## 3R-tungsten(IV) sulfide (space group R3m, rhombohedral), nanosheet, thickness of 2 layers
r2SCAN+rVV10 results
hole mass (harmonic mean over directions): 0.845 m_e